Q: What does PBEsol+SOC give for the silver palladium germanide Ag4Pd4Ge (I4/mmm)?
A: The calculated band gap is 0.00 eV.

Q: What does DFT (LDA) give for GaAlO3 (P21/m)?
A: The ΔE_f is -2.71 eV atom⁻¹.

Q: What does DFT (LDA) give for ordered Mg0.5Cd0.25Zn0.25O (R-3m) (remark: without LO-TO splitting)?
A: The top zone-centre optical mode is 633 1/cm.

Task: estimate the LAK result for TiTaCN (P31m) (on the lattice of VTaCN).
Answer: DOS near E_F (about ±0.4 eV) 0.362 states/eV per atom